{"compound": "AcCuTh2N4", "space_group": "Cmcm", "method": "DFT-HSE06", "theoretical minimum direct band gap [eV]": 1.83, "theoretical SOC-corrected band gap [eV]": 1.52, "theoretical lowest direct bandgap including spin-orbit interaction [eV]": 1.82}
{"compound": "SrAgTeI", "space_group": "R-3m", "method": "r2SCAN+rVV10", "Ag-site Vzz [×10²¹ V/m²]": -0.32, "Ag quadrupolar asymmetry parameter ηQ": 0.00, "Sr-site Vzz [×10²¹ V/m²]": 0.48, "Sr quadrupolar asymmetry parameter ηQ": 0.00, "absolute value of the nuclear quadrupole coupling constant of strontium [MHz]": 3.52, "Sr NQR frequency ν_NQR (highest line) [MHz]": 0.587}
{"compound": "Ba3Ni4Ge4", "space_group": "Immm", "method": "DFT-r2SCAN", "density of states at the Fermi energy [per eV per atom]": 0.65}
{"compound": "K4BiPu3O12", "space_group": "P-1", "method": "r2SCAN+U", "energy above the ground-state hull [meV atom⁻¹]": 33, "crystallographic density Dx [g/cm^3]": 6.81}
{"compound": "Ca3Pt4As4", "space_group": "Pmmm", "method": "DFT-r2SCAN", "colour parameter L*": 70, "CIE 1976 a* coordinate": 2, "colour coordinate b*": 3, "C* (CIELAB color)": 4}
{"compound": "Ba2CuAu4Ga3", "space_group": "P-4m2", "method": "DFT-r2SCAN", "mean Bader atomic volume of barium [Å3]": 25.4, "mean Bader atomic volume of copper [Å3]": 16.0, "mean Bader atomic volume of gold [Å3]": 26.7, "mean Bader atomic volume of gallium [Å3]": 17.1}
{"compound": "VMnRhIr", "space_group": "Pmmm", "method": "DFT-r2SCAN", "shear elastic modulus [GPa]": 107, "modulus of elasticity [GPa]": 273, "Poisson's ratio": 0.28, "crystallographic density Dx [g/cm^3]": 12.3, "bulk modulus of elasticity [GPa]": 207, "universal anisotropy index A^U": 0.75}
{"compound": "Ag2As2Se5", "space_group": "C2/m", "method": "r2SCAN+rVV10", "formation enthalpy [eV per atom]": -0.03}
{"compound": "CaCu3Si2", "space_group": "C2/m", "method": "DFT-r2SCAN", "unscreened plasma frequency [eV]": 4.73, "root mean square (RMS) electron velocity on the Fermi surface [×10⁵ m/s]": 5.77, "figure of merit ρ0λ [×10⁻¹⁶ Ω m²]": 13.4, "smallest principal plasma frequency [eV]": 3.66, "Drude plasma energy (maximum over directions) [eV]": 6.00, "resistivity × MFP along the best axis [×10⁻¹⁶ Ω m²]": 8.75}
{"compound": "RuXeF7", "space_group": "P21/c", "method": "r2SCAN+rVV10", "electron effective mass for density of states calculations [m₀]": 25, "electron effective density of states (Nc) at 300 K [cm^-3]": 3.1e+21, "separation between the lowest conduction band and the next one of the same spin [eV]": 0.00, "hole DOS effective mass [m₀]": 33, "effective density of states at the valence band edge at 300 K [cm^-3]": 4.8e+21, "energy offset ΔE to the next same-spin valence band [eV]": 0.00}
{"compound": "MgAu2F8", "space_group": "C2/m", "method": "r2SCAN+rVV10", "m*h,∥c [m₀]": 1.6, "hole effective mass along b [m₀]": 22}
{"compound": "La3Mg2Pt2AuIn", "space_group": "Amm2", "method": "DFT-r2SCAN", "absolute value of the nuclear quadrupole coupling constant of indium [MHz]": 55.5, "In NQR frequency ν_NQR (highest line) [MHz]": 8.74}
{"compound": "Zr2Co3Zn", "space_group": "R-3m", "method": "DFT-r2SCAN", "n(Zr 4d) per atom summed over filled states": 3.3, "centre of gravity of the occupied Zr 4d states with respect to the Fermi energy [eV]": -2.21, "n(Co 3d) per atom summed over filled states": 7.7, "centre of gravity of the occupied Co 3d states with respect to the Fermi energy [eV]": -2.67, "n(Zn 3d) per atom summed over filled states": 9.9, "centre of gravity of the occupied Zn 3d states with respect to the Fermi energy [eV]": -7.43}
{"compound": "BaCuSi4O10", "space_group": "P4/ncc", "method": "r2SCAN+U", "μ_Cu [μ_B]": 0.74}
{"compound": "YbS2Cl2", "space_group": "P-1", "method": "r2SCAN+rVV10", "V/N [Å^3/atom]": 24.4}
{"compound": "Sn2GeI6", "space_group": "P-31m", "method": "DFT-r2SCAN", "r²SCAN energy gap without spin-orbit interaction [eV]": 2.04}
{"compound": "alpha1-chromium(II) pyrophosphate", "method": "r2SCAN+U shifted to the HSE06 gap", "photon energy at which the direct absorption coefficient reaches 1 μm⁻¹ [eV]": 4.22, "theoretical blueshift of the absorption onset from the bandgap [eV]": 0.04, "photon energy at which the direct absorption coefficient reaches 10 μm⁻¹ [eV]": 7.44, "coefficient of direct absorption for 589 nm light [per μm]": 0.00, "η_max of an ideal 0.5 μm thick solar cell (direct transitions only) [%]": 0.0}
{"compound": "Tl4Ni7(PO4)6", "space_group": "Cm", "method": "r2SCAN+U", "CBM effective mass [m₀]": 5.50}
{"compound": "BaRh(PO4)2", "space_group": "C2/m", "method": "DFT-r2SCAN", "bulk modulus K [GPa]": 73}
{"compound": "SrLa2Ga6", "space_group": "P6/mmm", "method": "DFT-r2SCAN", "shear elastic modulus [GPa]": 50.5, "modulus of elasticity [GPa]": 120, "Poisson's ratio": 0.19, "crystallographic density Dx [g/cm^3]": 5.93, "bulk modulus of elasticity [GPa]": 62.9, "universal anisotropy index A^U": 0.10}
{"compound": "Kurrol's salt potassium metaphosphate", "method": "r2SCAN shifted to the HSE06 gap", "refractive index n (λ → ∞)": 1.50, "electronic contribution to the dielectric constant": 2.25, "n at 589 nm": 1.51, "static electronic birefringence": 0.030, "birefringence at 589 nm": 0.031, "Abbe number (νd)": 82, "experiment": "KPO3 (amorphous): refractive index 1.474 (at 546.1 nm)"}
{"compound": "Hf2TiRu", "space_group": "P4/mmm", "method": "DFT-r2SCAN", "absolute value of the nuclear quadrupole coupling constant of titanium [MHz]": 15.9, "Ti NQR frequency ν_NQR (highest line) [MHz]": 3.40, "Ru-site Vzz [×10²¹ V/m²]": -4.20, "Ru quadrupolar asymmetry parameter ηQ": 0.00, "absolute value of the nuclear quadrupole coupling constant of ruthenium [MHz]": 46.7, "Ru NQR frequency ν_NQR (highest line) [MHz]": 14.0}
{"compound": "TlPd2Se3", "space_group": "P-3m1", "method": "DFT-HSE06", "theoretical minimum direct band gap [eV]": 0.67, "theoretical SOC-corrected band gap [eV]": 0.49, "theoretical lowest direct bandgap including spin-orbit interaction [eV]": 0.61}
{"compound": "BaPd3Ge", "space_group": "Imma", "method": "DFT-r2SCAN", "Re(ε) at 633 nm": 2.0, "dielectric loss factor ε″ at 633 nm wavelength": 17}
{"compound": "Ba3Sr2Ca4Mg3Si6O24", "space_group": "P3", "method": "r2SCAN shifted to the HSE06 gap", "refractive index n (λ → ∞)": 1.74, "electronic contribution to the dielectric constant": 3.04, "n at 589 nm": 1.76, "static electronic birefringence": 0.031, "birefringence at 589 nm": 0.032, "Abbe number (νd)": 61}
{"compound": "La4GeBi2", "space_group": "I-42d", "method": "r2SCAN+rVV10", "shear elastic modulus [GPa]": 28.4, "modulus of elasticity [GPa]": 71.7, "Poisson's ratio": 0.26, "crystallographic density Dx [g/cm^3]": 7.63, "bulk modulus of elasticity [GPa]": 49.7, "universal anisotropy index A^U": 0.37}
{"compound": "CsTbP4O12", "space_group": "P21", "method": "DFT-r2SCAN", "shear elastic modulus [GPa]": 31.0, "modulus of elasticity [GPa]": 79.0, "Poisson's ratio": 0.27, "crystallographic density Dx [g/cm^3]": 3.68, "bulk modulus of elasticity [GPa]": 57.2, "universal anisotropy index A^U": 0.30}
{"compound": "HfVCl6", "space_group": "P-31c", "method": "r2SCAN+U+rVV10", "CBM effective mass [m₀]": 6.20}
{"compound": "FePdAu2", "space_group": "P4/mmm", "method": "DFT-r2SCAN", "unscreened free-carrier plasma energy ħω_p [eV]": 6.07, "lowest of the three principal unscreened plasma energies [eV]": 5.74, "plasmonic figure of merit −ε′/ε″ at 633 nm": 0.34, "opaque-surface solar absorptance α_sol [%]": 33, "fraction of daylight transmitted by a 10-nm-thick film [%]": 24, "hyperbolic bandwidth [eV]": 0.00}
{"compound": "C8H4BrN2OTl", "space_group": "P21/c", "method": "r2SCAN+rVV10", "hole effective mass along b [m₀]": 14}
{"compound": "C16H18ClN3O", "space_group": "P-1", "method": "r2SCAN+rVV10", "energy above the ground-state hull [meV atom⁻¹]": 198, "cohesive energy per atom [eV per atom]": 4.84, "crystallographic density Dx [g/cm^3]": 1.43}
{"compound": "MgTiO3 (magnesium titanium trioxide)", "space_group": "P-1", "method": "r2SCAN shifted to the HSE06 gap", "photon energy at which the direct absorption coefficient reaches 1 μm⁻¹ [eV]": 5.36, "theoretical blueshift of the absorption onset from the bandgap [eV]": 0.11, "photon energy at which the direct absorption coefficient reaches 10 μm⁻¹ [eV]": 5.53, "coefficient of direct absorption for 589 nm light [per μm]": 0.00, "η_max of an ideal 0.5 μm thick solar cell (direct transitions only) [%]": 0.0}